Simulation summary

1. trigonal AcCrPuO₆ (space group P3̄1c): DFT-r2SCAN cell volume per atom 14.8 Å3/atom
2. monoclinic RbHf₂Br₉ (space group P2/c): r²SCAN+rVV10 cell volume per atom 32.3 Å3/atom
3. Ba2Au3Sn (space group Pmm2): DFT-r2SCAN cell volume per atom 29.5 Å3/atom
4. cubic La₆Al₂CO (space group Fm3̄m): DFT-r2SCAN cell volume per atom 27.0 Å3/atom
5. triclinic RbAg₂MnBr₆ (space group P1): r²SCAN+U+rVV10 cell volume per atom 29.7 Å3/atom
6. monoclinic InGaTe₃ (space group P2₁/c): r²SCAN+rVV10 cell volume per atom 33.6 Å3/atom
7. triclinic Ag₈GeTe₆ (space group P1): r²SCAN+rVV10 cell volume per atom 26.0 Å3/atom
8. monoclinic Li₄RaB₂N₄ (space group C2/c): DFT-r2SCAN cell volume per atom 11.9 Å3/atom
9. trigonal Mg₇Au₂Ga (space group P3m1): DFT-r2SCAN cell volume per atom 20.8 Å3/atom
10. BaZn2In2 (space group I4/mmm): DFT-r2SCAN cell volume per atom 25.2 Å3/atom
11. Ba3MgGe2O8 (space group P-3): DFT-r2SCAN cell volume per atom 15.0 Å3/atom
12. Sc3Ni (space group Immm): DFT-r2SCAN cell volume per atom 20.0 Å3/atom
13. orthorhombic Cs₃AuS (space group Pnma): r²SCAN+rVV10 cell volume per atom 42.1 Å3/atom
14. rhombohedral CoCu (space group R3̄m): DFT-r2SCAN cell volume per atom 11.1 Å3/atom
15. monoclinic Ba₆As₂SeS (space group P2₁/c): r²SCAN+rVV10 cell volume per atom 38.9 Å3/atom
16. tetragonal V₄Ru₅Ge (space group P4/mmm): DFT-r2SCAN cell volume per atom 13.4 Å3/atom